Compound; Symmetry; Theory; B/G ratio; Speed of sound (longitudinal) [km/s]; Shear wave velocity [km/s]; Mean sound velocity v_m [km/s]; θ_D [K]; Lower limit of lattice thermal conductivity [W/m·K]
C5H6N2O5; P-1, #2; r2SCAN+rVV10; 2.19; 4.42; 2.35; 2.63; 380; 1.2